According to LDA, monoclinic SnPtS<sub>4</sub> in C2/m (ε<sub>biax</sub> = -1% in the (100) plane) has a m<sub>h</sub>* (harmonic average over directions) of 0.488 m₀, an energy difference ΔE with respect to the unstrained lattice of 2.145 meV per atom and an avg. in-plane stress (+ = tension) of -1.778 GPa.